Simulation summary

trigonal YSc5N6 (P-3m1) | DFT (PBEsol) | cell volume per atom 12 A^3/atom
Cu2Mn2AsSb (P21/m), -1.5% uniaxial strain along [100] | DFT (PBE) | cell volume per atom 16 A^3/atom